Computed values

the reaction CHNH* → CH* + NH* on Al-terminated D023-ZrAl3(110); harmonic transition-state theory on r2SCAN+rVV10//rev-vdW-DF2 (remark: the same calculation in rev-vdW-DF2 missed its lab check on barriers); log10 of the rate constant of the forward reaction in s⁻¹ at 200 °C 6.0; log10 of the rate constant of the forward reaction in s⁻¹ at 300 °C 7.3; log10 of the rate constant of the forward reaction in s⁻¹ at 400 °C 8.2; log10 of the reverse rate coefficient in s⁻¹ per surface site at 300 °C, for unit coverages of the reacting species -4.2
reaction C2* → 2 C* on Al/Cu-terminated θ-CuAl2(101); harmonic transition-state theory on r2SCAN+rVV10//rev-vdW-DF2 (remark: the same calculation in rev-vdW-DF2 missed its lab check on barriers; the surface itself rearranges); log10 of the rate constant of the forward reaction in s⁻¹ at 200 °C -5.1; log10 of the rate constant of the forward reaction in s⁻¹ at 300 °C -1.9; log10 of the rate constant of the forward reaction in s⁻¹ at 400 °C 0.2; log10 of the reverse rate coefficient in s⁻¹ per surface site at 300 °C, for unit coverages of the reacting species 1.0
the reaction SiHI2* → SiI2* + H* on Si-terminated Mo3Si(110) precovered with 14.8 F per nm², 1.35 nm² cell; harmonic transition-state theory on r2SCAN+rVV10//rev-vdW-DF2 (remark: the same calculation in rev-vdW-DF2 missed its lab check on clean surfaces' barriers; the surface itself rearranges; the layer rearranges into a higher form than its reference, and a lower one may exist; the layer has a lower arrangement that the search missed; may include a further rebuilding of the surface); log10 of the rate constant of the forward reaction in s⁻¹ at 200 °C 8.9; log10 of the rate constant of the forward reaction in s⁻¹ at 300 °C 9.6; log10 of the rate constant of the forward reaction in s⁻¹ at 400 °C 10.1
the reaction Ti(N(CH3)2)2Cl2* → Ti(N(CH3)2)Cl2* + N(CH3)2* on Si-terminated C54-TiSi2(111) precovered with 3.7 N(CH3)2 per nm², 1.36 nm² cell; harmonic transition-state theory on optB88-vdW//rev-vdW-DF2 (remark: the same calculation in rev-vdW-DF2 missed its lab check on clean surfaces' barriers; the barrier may be too high, as the path starts above the reactants' lowest state; the layer rearranges into a higher form than its reference, and a lower one may exist; may be too fast, as any rise to the separated fragments isn't counted); log10 of the rate constant of the forward reaction in s⁻¹ at 200 °C -16.8; log10 of the rate constant of the forward reaction in s⁻¹ at 300 °C -12.3; log10 of the rate constant of the forward reaction in s⁻¹ at 400 °C -9.1; log10(sr) at 300 °C, with sr the reactive sticking coefficient without blocking by the layer -24.2
the reaction H2O2* → OOH* + H* on Ni(111); harmonic transition-state theory on optB88-vdW//rev-vdW-DF2 (remark: the same calculation in rev-vdW-DF2 missed its lab check on barriers; only an estimate, as no saddle converged; a reactant or product has no intact minimum; further bonds break past the saddle); log10 of the rate constant of the forward reaction in s⁻¹ at 200 °C 8.3; log10 of the rate constant of the forward reaction in s⁻¹ at 300 °C 8.9; log10 of the rate constant of the forward reaction in s⁻¹ at 400 °C 9.4; log10 of the reactive uptake coefficient per gas-surface collision at T = 300 °C -1.5
H₂_ad → 2 H_ad on Rh(111) with a preadsorbed F layer of 11.9 atoms nm⁻², surface cell area 1.01 nm²; harmonic transition-state theory on optB88-vdW//rev-vdW-DF2 (remark: the same calculation in rev-vdW-DF2 missed its lab check on clean surfaces' barriers; the saddle has no imaginary mode on a rigid slab; the saddle is mainly another motion than the bond's breaking); log10 of the rate constant of the forward reaction in s⁻¹ at 200 °C 4.9; log10 of the rate constant of the forward reaction in s⁻¹ at 300 °C 6.2; log10 of the rate constant of the forward reaction in s⁻¹ at 400 °C 7.2; log10 of the reverse rate coefficient in s⁻¹ per surface site at 300 °C, for unit coverages of the reacting species 13.1; log10(sr) at 300 °C, with sr the reactive sticking coefficient without blocking by the layer -6.7
CCCHO* → HCO* + C2* on Ir(100); harmonic transition-state theory on RPBE//rev-vdW-DF2; log10 of the rate constant of the forward reaction in s⁻¹ at 200 °C 5.4; log10 of the rate constant of the forward reaction in s⁻¹ at 300 °C 6.8; log10 of the rate constant of the forward reaction in s⁻¹ at 400 °C 7.8; log10 of the reverse rate coefficient in s⁻¹ per surface site at 300 °C, for unit coverages of the reacting species 7.5
the reaction Co(iPr-amd)2* → Co(CH3CH(CH3)NC(CH3)NC(CH3)CH3)(iPr-amd)* + H* on Co/Si-terminated CoSi(100) precovered with 1.9 N(CH3)2 per nm², 1.56 nm² cell, iPr-amd: N,N'-diisopropylacetamidinate; harmonic transition-state theory on optB88-vdW//rev-vdW-DF2 (remark: the same calculation in rev-vdW-DF2 missed its lab check on clean surfaces' barriers; close to its periodic image, so may depend on the cell's size; the barrier may be far too high, as the path may not begin at the reactant's lowest pose; may be too fast, as any rise to the separated fragments isn't counted); log10 of the rate constant of the forward reaction in s⁻¹ at 200 °C -8.5; log10 of the rate constant of the forward reaction in s⁻¹ at 300 °C -4.7; log10 of the rate constant of the forward reaction in s⁻¹ at 400 °C -2.1
dissociation of adsorbed Si₂Cl₆ into SiCl₂SiCl₃* and Cl* on Si-terminated CoSi₂(111) bearing 3.4 acetylacetonate per nm², 1.49 nm² cell, acac: acetylacetonate; harmonic transition-state theory on optB88-vdW//rev-vdW-DF2 (remark: the same calculation in rev-vdW-DF2 missed its lab check on clean surfaces' barriers; the surface itself rearranges; the layer rearranges into a lower form than its reference; the layer has a lower arrangement that the search missed; counts from the reactant's rearranged layer; the top may be too high, as its layer is in a higher form than the reactant's; the barrier may be too low, as DFT didn't follow the whole path; may be too fast, as any rise to the separated fragments isn't counted); log10 of the rate constant of the forward reaction in s⁻¹ at 200 °C 7.3; log10 of the rate constant of the forward reaction in s⁻¹ at 300 °C 8.3; log10 of the rate constant of the forward reaction in s⁻¹ at 400 °C 9.0
the reaction SiH3N(CH3)2* → SiH2N(CH3)2* + H* on Ni/Si-terminated NiSi(111) precovered with 1.9 dmap per nm², 1.54 nm² cell, dmap: 1-dimethylamino-2-propoxide; harmonic transition-state theory on optB88-vdW//rev-vdW-DF2 (remark: the same calculation in rev-vdW-DF2 missed its lab check on clean surfaces' barriers; an adsorbed state may be short-lived; the layer has a lower arrangement that the search missed; may be too fast, as any rise to the separated fragments isn't counted); log10 of the rate constant of the forward reaction in s⁻¹ at 200 °C 11.0; log10 of the rate constant of the forward reaction in s⁻¹ at 300 °C 11.3; log10 of the rate constant of the forward reaction in s⁻¹ at 400 °C 11.6
Al(CH₃)* dissociation to Al* + CH₃* on the Al-terminated (101̄1) surface of Ni₂Al₃; harmonic transition-state theory on r2SCAN+rVV10//rev-vdW-DF2 (remark: the same calculation in rev-vdW-DF2 missed its lab check on barriers; the barrier may be too low, as DFT didn't follow the whole path); log10 of the rate constant of the forward reaction in s⁻¹ at 200 °C 3.6; log10 of the rate constant of the forward reaction in s⁻¹ at 300 °C 5.1; log10 of the rate constant of the forward reaction in s⁻¹ at 400 °C 6.1; log10 of the reverse rate coefficient in s⁻¹ per surface site at 300 °C, for unit coverages of the reacting species 3.9
reaction ZrCp2Cl2* → ZrCp2Cl* + Cl* on Si-terminated ZrSi2(021) (axes c < a < b); harmonic transition-state theory on RPBE//rev-vdW-DF2 (remark: DFT didn't follow the whole path; the reactant is unbound in this method, so this means little); log10 of the rate constant of the forward reaction in s⁻¹ at 200 °C 7.9; log10 of the rate constant of the forward reaction in s⁻¹ at 300 °C 8.7; log10 of the rate constant of the forward reaction in s⁻¹ at 400 °C 9.3
the reaction chd* → cyclo[CH2CHCHCHCHCH]* + H* on Mo(110) precovered with 2.9 (CH3)3CN per nm², 1.75 nm² cell, chd: 1,3-cyclohexadiene; harmonic transition-state theory on RPBE//rev-vdW-DF2 (remark: may be too fast, as any rise to the separated fragments isn't counted; the reactant is unbound in this method, so this means little); log10 of the rate constant of the forward reaction in s⁻¹ at 200 °C 10.1; log10 of the rate constant of the forward reaction in s⁻¹ at 300 °C 10.6; log10 of the rate constant of the forward reaction in s⁻¹ at 400 °C 10.9
the reaction AlH(CH3)2Cl* + RuCl3* → Ru(CH3)Cl3* + AlH(CH3)Cl* on Al/Ru-terminated RuAl(110); harmonic transition-state theory on rev-vdW-DF2 (remark: this method missed its lab check on barriers; only an estimate, as no saddle converged); base-10 logarithm of the per-site forward rate constant in s⁻¹ at 200 °C and unit coverages 9.9; base-10 logarithm of the per-site forward rate constant in s⁻¹ at 300 °C and unit coverages 10.4; base-10 logarithm of the per-site forward rate constant in s⁻¹ at 400 °C and unit coverages 10.8; log10 of the reverse rate coefficient in s⁻¹ per surface site at 300 °C, for unit coverages of the reacting species 0.4
reaction Co(tmeda)(CH3)Cl* + H* → Co(tmeda)Cl* + CH4* on Al/Co-terminated CoAl(110), tmeda: tetramethylethylenediamine; harmonic transition-state theory on RPBE//rev-vdW-DF2 (remark: the path's real top is probably higher; only an estimate, as no saddle converged; further bonds break past the saddle); base-10 logarithm of the per-site forward rate constant in s⁻¹ at 200 °C and unit coverages 2.6; base-10 logarithm of the per-site forward rate constant in s⁻¹ at 300 °C and unit coverages 4.6; base-10 logarithm of the per-site forward rate constant in s⁻¹ at 400 °C and unit coverages 6.1; log10 of the reverse rate coefficient in s⁻¹ per surface site at 300 °C, for unit coverages of the reacting species -7.5
bond-breaking step that turns adsorbed COH into adsorbed CO plus hydrogen adatom on Si/Ti-terminated Ti₅Si₃(0001); harmonic transition-state theory on RPBE//rev-vdW-DF2 (remark: the program warned about an electronic state); log10 of the rate constant of the forward reaction in s⁻¹ at 200 °C 12.0; log10 of the rate constant of the forward reaction in s⁻¹ at 300 °C 12.2; log10 of the rate constant of the forward reaction in s⁻¹ at 400 °C 12.4; log10 of the reverse rate coefficient in s⁻¹ per surface site at 300 °C, for unit coverages of the reacting species -5.1